Simulation summary

Task: estimate the scalar-relativistic r2SCAN result for an isolated pair of neutral Zr and Cs atoms (lowest electronic state found, the interaction energy over the bare nuclei's repulsion) (remark: not checked against measurements).
Answer: screening function φ(0.8 Å) 0.0161, screening function φ(0.9 Å) 0.0117 and screening function φ(1 Å) 0.00874

Task: estimate the scalar-relativistic r2SCAN result for a free pair of neutral magnesium and iridium atoms (lowest state found, V(r)/(Z_1Z_2e²/4πε_0r)) (remark: not checked against measurements; lacks spin-orbit coupling, which matters here).
Answer: screening function φ(0.9 Å) 0.0114, screening function φ(1 Å) 0.00796, screening function φ(1.1 Å) 0.00552, screening function φ(1.2 Å) 0.00383, screening function φ(1.3 Å) 0.00266 and screening function φ(1.4 Å) 0.00184